Calculated properties

compound  symmetry  functional  result
SnSiP3  Pnma  r2SCAN  Sn-5s N(EF) per eV per Sn atom 0.26; Sn-5p N(EF) per eV per Sn atom 0.094; Si-3p N(EF) per eV per Si atom 0.098; P-3p N(EF) per eV per P atom 0.20
SrMgPd  Pnma  r2SCAN  Sr-4d N(EF) per eV per Sr atom 0.46; Pd-4d N(EF) per eV per Pd atom 0.091
Mg3Pd3Al  R-3m  r2SCAN  Pd-4d N(EF) per eV per Pd atom 0.20; Al-3p N(EF) per eV per Al atom 0.60
CrNbS5  P21/m  r²SCAN+rVV10  Cr-3d N(EF) per eV per Cr atom 0.42; Nb-4d N(EF) per eV per Nb atom 0.46; S-3p N(EF) per eV per S atom 0.16
rock-salt TaC  Fm-3m  r2SCAN  Ta-5d N(EF) per eV per Ta atom 0.43; C-2p N(EF) per eV per C atom 0.14
Y2MnCo3  P63/mmc  r2SCAN  Y-4d N(EF) per eV per Y atom 0.47; Mn-3d N(EF) per eV per Mn atom 0.64; Co-3d N(EF) per eV per Co atom 0.68
TiV2As3  Pmc21  r2SCAN  Ti-3d N(EF) per eV per Ti atom 0.49; V-3d N(EF) per eV per V atom 0.38; As-4s N(EF) per eV per As atom 0.003; As-4p N(EF) per eV per As atom 0.087
SrPtGe2Si  I4mm  r2SCAN  Sr-4d N(EF) per eV per Sr atom 0.18; Pt-5d N(EF) per eV per Pt atom 0.22; Ge-4s N(EF) per eV per Ge atom 0.048; Ge-4p N(EF) per eV per Ge atom 0.31; Si-3p N(EF) per eV per Si atom 0.30
SrLaAgSi3  Fmmm  r2SCAN  Sr-4d N(EF) per eV per Sr atom 0.41; La-5d N(EF) per eV per La atom 1.29; La-4f N(EF) per eV per La atom 0.071; Ag-4d N(EF) per eV per Ag atom 0.070; Si-3p N(EF) per eV per Si atom 0.22
Ca3YRh8  R3m  r2SCAN  Ca-3d N(EF) per eV per Ca atom 0.11; Y-4d N(EF) per eV per Y atom 0.20; Rh-4d N(EF) per eV per Rh atom 1.22
Mn2Ni9Sn  P4/mmm  r2SCAN  Mn-3d N(EF) per eV per Mn atom 0.20; Ni-3d N(EF) per eV per Ni atom 0.52; Sn-5s N(EF) per eV per Sn atom 0.046; Sn-5p N(EF) per eV per Sn atom 0.23
BaLa2YRu  P4/mmm  r2SCAN  Ba-5d N(EF) per eV per Ba atom 0.82; La-5d N(EF) per eV per La atom 0.94; La-4f N(EF) per eV per La atom 0.11; Y-4d N(EF) per eV per Y atom 0.63; Ru-4d N(EF) per eV per Ru atom 0.31
ScMnNiSi2  I-4m2  r2SCAN  Sc-3d N(EF) per eV per Sc atom 0.43; Mn-3d N(EF) per eV per Mn atom 0.73; Ni-3d N(EF) per eV per Ni atom 0.53; Si-3p N(EF) per eV per Si atom 0.19
Co2TiIn  P4/mmm  r2SCAN  Co-3d N(EF) per eV per Co atom 0.46; Ti-3d N(EF) per eV per Ti atom 0.47; In-5s N(EF) per eV per In atom 0.020; In-5p N(EF) per eV per In atom 0.30
Ca2Ru3Ir2B4  Fmmm  r2SCAN  Ca-3d N(EF) per eV per Ca atom 0.25; Ru-4d N(EF) per eV per Ru atom 0.82; Ir-5d N(EF) per eV per Ir atom 0.70; B-2p N(EF) per eV per B atom 0.29
RuRhPt2  I-4m2  r2SCAN  Ru-4d N(EF) per eV per Ru atom 1.29; Rh-4d N(EF) per eV per Rh atom 1.09; Pt-5d N(EF) per eV per Pt atom 0.79